{"compound": "reduced-density amorphous InGaZnO4 (ρ = 5.24 g cm⁻³)", "system": "O atom (bonded to 2 In and 1 Zn at 1.97 to 2.07 Å), defect-free, quenched sample 7", "method": "r²SCAN with semicore states", "remark": "such values missed their lab check; a learned potential made the glass", "electric quadrupole coupling constant C_Q of the O-17 nucleus [MHz]": -4.90}